First-principles data

Q: What does DFT (r2SCAN) give for Ti3C2As (P63/mmc)?
A: The bulk modulus B is 203 GPa.

Task: estimate the DFT (r2SCAN) result for Cu2Pd5Te (I4/mmm).
Answer: bulk modulus B 159 GPa

Task: estimate the DFT (r2SCAN) result for Sn3Sc7N2 (I4/mmm).
Answer: bulk modulus B 97 GPa

Q: What does DFT (r2SCAN) give for ZnRhRuZr (Pmmm)?
A: The bulk modulus B is 192 GPa.

Q: What does DFT (r2SCAN) give for SnMg5Sc6 (Cmmm)?
A: The bulk modulus B is 56 GPa.

Task: estimate the DFT (r2SCAN) result for TaZr5Ge4 (P4/m).
Answer: bulk modulus B 142 GPa

Q: What does DFT (r2SCAN) give for ZnZr6Mg (P4/mmm)?
A: The bulk modulus B is 87 GPa.

Task: estimate the DFT (r2SCAN) result for Mn3V2 (I4/mmm).
Answer: bulk modulus B 97 GPa

Q: What does DFT (r2SCAN) give for CrMo3Hf2 (R-3m)?
A: The bulk modulus B is 183 GPa.

Q: What does DFT (r2SCAN) give for beta-BaP2O6?
A: The bulk modulus B is 49 GPa.

Q: What does r2SCAN+U give for CoSr2O2Cl2 (I4/mmm)?
A: The bulk modulus B is 65 GPa.

Q: What does DFT (r2SCAN) give for SnLa2O2S3 (Pnma)?
A: The bulk modulus B is 69 GPa.

Q: What does DFT (r2SCAN) give for SnIn4Mg3 (C2/m)?
A: The bulk modulus B is 47 GPa.

Task: estimate the DFT (r2SCAN) result for D019 InNi3.
Answer: bulk modulus B 167 GPa

Task: estimate the DFT (r2SCAN) result for AuMo2Hf3 (P4/mmm).
Answer: bulk modulus B 162 GPa

Q: What does DFT (r2SCAN) give for IrLaCa2O6 (P21/c)?
A: The bulk modulus B is 128 GPa.